Simulation summary

ZrTi$_2$N$_3$ (space group Immm); rSCAN; electronic density of states near the Fermi level (within about 0.4 eV) 0.417 states/eV per atom
LaIBr (space group P-6m2); LDA (remark: doubtful); electronic density of states near the Fermi level (within about 0.4 eV) 0.856 states/eV per atom
TiWAl6 (space group C2/m), Sn substituting for Al (next to 8 Al, 1 Ti and 3 W), 1 in 18; PBE; electronic density of states near the Fermi level (within about 0.4 eV) 0.338 states/eV per atom
W3Mo2Si10 (space group C2/m); PW91; electronic density of states near the Fermi level (within about 0.4 eV) 0.122 states/eV per atom
NiS (space group P-3m1), neutral S-on-Ni antisite, 36-atom cell; r2SCAN; electronic density of states near the Fermi level (within about 0.4 eV) 0.706 states/eV per atom
ordered Hf$_{0.5}$Ti$_{0.5}$Si (space group P2$_1$/m), manganese on the hafnium site, 1-in-8 replacement; PBE; electronic density of states near the Fermi level (within about 0.4 eV) 0.423 states/eV per atom; spin polarisation near the Fermi level 8.24 %; total spin moment per cell 2.836 Bohr magnetons; largest local spin magnetic moment μ$_{spin}$ 2.791 Bohr magnetons
NbMoAs$_4$ (space group P1); r2SCAN; electronic density of states near the Fermi level (within about 0.4 eV) 0.398 states/eV per atom
Lu$_2$Pd$_2$In (space group P4/mbm), copper on the palladium site, x_Cu = 25%; PBEsol; electronic density of states near the Fermi level (within about 0.4 eV) 0.593 states/eV per atom
Sr2ZrRuO6 (space group I4/m); WC; electronic density of states near the Fermi level (within about 0.4 eV) 0.291 states/eV per atom; spin polarisation near the Fermi level -60.64 %; largest local spin magnetic moment μ$_{spin}$ 1.336 Bohr magnetons
Al$_2$InGa$_3$Sb$_6$ (space group C2); PBEsol; electronic density of states near the Fermi level (within about 0.4 eV) 0.386 states/eV per atom; ΔE$_{mix}$ vs. C222 InGaSb$_2$ and C222 AlGaSb$_2$ -0.745 meV atom⁻¹
beta1-Cu3Al (space group Fm-3m); PBEsol; electronic density of states near the Fermi level (within about 0.4 eV) 0.279 states/eV per atom
Y$_2$BiO$_2$ (space group I4/mmm), ε$_{biaxial}$ = -0.75%, strain plane (001) in the ordered-cell basis; r²SCAN+SOC; electronic density of states near the Fermi level (within about 0.4 eV) 0.123 states/eV per atom
CdCuAl4O8 (space group F-43m); PBE (remark: doubtful: the average over energy may be far from the value at the Fermi level itself, and can even change the other way); electronic density of states near the Fermi level (within about 0.4 eV) 0.243 states/eV per atom; spin polarisation near the Fermi level -74.44 %
B20 nickel monosilicide; LDA; electronic density of states near the Fermi level (within about 0.4 eV) 0.366 states/eV per atom
MgRuSn$_4$ (space group I4/mcm), cadmium on the magnesium site, 1-in-4 replacement; BLYP (remark: doubtful); electronic density of states near the Fermi level (within about 0.4 eV) 0.258 states/eV per atom
ordered W$_{0.4}$Mo$_{0.6}$ (space group C2/m); PBEsol; electronic density of states near the Fermi level (within about 0.4 eV) 0.582 states/eV per atom